First-principles data

1. EuK₂O₁₂P₄ [No. 82]: r2SCAN meta-GGA mean Bader charge on potassium atoms 0.89 e, mean Bader charge on europium atoms 1.69 e, mean Bader charge on phosphorus atoms 3.85 e, mean Bader charge on oxygen atoms -1.57 e
2. Hf$_5$Ru$_4$Au [P4/mmm]: r2SCAN meta-GGA mean Bader charge on hafnium atoms 1.58 e, mean Bader charge on ruthenium atoms -1.61 e, mean Bader charge on gold atoms -1.46 e